Simulation summary

Crystal	Symmetry	Theory	Result
Zr2Ru3Bi2	R3m	r²SCAN shifted to the HSE06 gap	n_⊥c (λ = 589 nm) 4.29; refractive index for 589 nm light polarised parallel to the c-axis 3.97
C14H19N	P-1	r²SCAN+rVV10 shifted to the HSE06 gap	n (λ = 589 nm, E at 41° to b) 1.62; refractive index at 589 nm in a direction 39° from the a axis 1.78; n(589 nm) at 31° from c 1.81
Al3 Ni2 Zr1	P6/mmm	r2SCAN	ρλ along the worst axis 13.9 ×10⁻¹⁶ Ω m²
Al2 Cu4 Hf1 Sr1	P-6m2	r2SCAN	R at λ = 450 nm 48 %; R at λ = 550 nm 54 %; R at λ = 633 nm 49 %; R at λ = 650 nm 50 %